Calculated properties

Q: What does MACE-MPA-0+D3(BJ) (machine-learned potential) give for a neutral O-site vacancy (V_{O}) (next to 1 Ge and 2 Si) in monoclinic ordered Ge0.5Si0.5O2 [P21/c, no. 14] (36-atom cell, from the pure elements)?
A: The defect formation energy is 5.68 eV.